Computed values

* gas-phase dissociative electron attachment e⁻ + GeH3(SMe) → GeH3 + SMe⁻: CCSD(T)//ωB97X-D3(BJ) (remark: not checked against measurements) thermodynamic threshold energy at 0 K 1.35 eV
* O-site N complexed with added H near the boundary between amorphous Al₂O₃ and the (001) face of bixbyite In₂O₃, in bixbyite In₂O₃, 0.1 Å from interface 1: r²SCAN (remark: one site in one model; not checked against measurements) passivation reaction energy with respect to H₂ molecules, with the Fermi level at midgap of bixbyite In₂O₃ (negative = exothermic) -2.41 eV
* Cl substituting for Al at the coincidence interface of Al3Sc(111) with Ti-terminated TiN(111), one solute atom per 0.87 nm², matched at 1:4 surface cells, rotated by 0°, TiN strained by -3.4% and -3.4%: r²SCAN (remark: not checked against measurements; an idealized interface, with no sites tried inside the TiN) ΔE_seg for the lowest-energy segregation site, bulk Al₃Sc substitutional reference (negative = attractive) -0.53 eV
* HBr adsorbed on fluorinated bixbyite Y2O3(111), with 3.1 bridging F per nm², coverage 0.52 per nm², intact: r²SCAN+rVV10 (remark: not checked against measurements; at best metastable, as a reacted form is lower in r2SCAN+rVV10) E_ads (negative for stable adsorption) -0.46 eV
* the reaction SiHF* → SiH* + F* on Si-terminated tetragonal WSi2(112): RPBE//rev-vdW-DF2 (remark: not checked against measurements; the surface itself rearranges) reaction energy E_rxn, non-interacting separate adsorbates -0.35 eV
* Cl–Si(100)(2×1) with one Si–Cl bond per dimer atom, C atom (in C2H5; bonded to 3 H and C) of reacted GaEt3 (split into C4H10ClGa (with Cl from the slab, with no bond to the surface) and C2H5 (on Si)), surface coverage 0.85 nm⁻²: r²SCAN on r²SCAN+rVV10 geometries (remark: other products may be lower) ground-state QTAIM charge of C -0.03 e, Bader charge on C in the core-hole state, including the charge of the hole -1.10 e, Bader electrons gained by the adsorbate upon core-hole creation (overestimates the charge transfer) 0.19
* gas-phase reaction [Ga(NHMe)3]2 → 2 Ga(NHMe)3: a collision-limit estimate on PBE0-D3(BJ) (remark: not checked against measurements) log10(k∞,max/s⁻¹) at 200 °C 2.6, log10(k∞,max/s⁻¹) at 300 °C 5.7, log10(k∞,max/s⁻¹) at 400 °C 7.8
* methylated a-SiO₂ representing SiOCH, with surface densities of 2.8 nm⁻² for Si-CH₃ and 1.4 nm⁻² for OH, reaction O-H* + AlEt3 → O-AlEt2* + C2H6 (AlEt3 = triethylaluminium), 1.45 nm² supercell, gas pressure 10 Pa: transition-state theory on optB88-vdW//r²SCAN+rVV10 (remark: not checked against measurements; one patch of a glass that a learned potential made; the slab may have a lower form) Arrhenius-form activation energy for release of the gaseous product from the surface at 250 °C 0.44 eV, base-10 logarithm of the product desorption rate constant in s⁻¹ at 250 °C 10.7
* 2H-MoSe₂ (P6₃/mmc), Oᵢ center: DD-RSH-CAM (remark: a lower state may be missing; a charge may not be stable; this method missed its lab check) max. stable charge state q 0.00 e, lower end of the stable charge-state range -1 e
* formation of CH₃CH₂CH₂CH₂* and an adsorbed hydrogen atom from CH₃CH₂CH₂CH₃* on silicon-terminated C49-type TiSi₂(021) (Miller indices for a < c < b): RPBE//rev-vdW-DF2 apparent activation energy relative to the gas-phase reactant 2.14 eV
* the gas-phase reaction GeH3(NHMe) → GeH3 + NHMe: a collision-limit estimate on ωB97M-V//PBE0-D3(BJ) (remark: not checked against measurements) log10(k∞,max/s⁻¹) at 200 °C -16.6, log10(k∞,max/s⁻¹) at 300 °C -10.6, log10(k∞,max/s⁻¹) at 400 °C -6.3
* LiPt (P6̄m2): r²SCAN with spin–orbit coupling (remark: not checked against measurements) total Fermi surface area, summed over both spins 28.8 Å⁻², Fermi velocity averaged over the Fermi surface 9.04 ×10⁵ m/s, electronic density of states at the Fermi energy, N(EF) 0.285 states/(eV atom)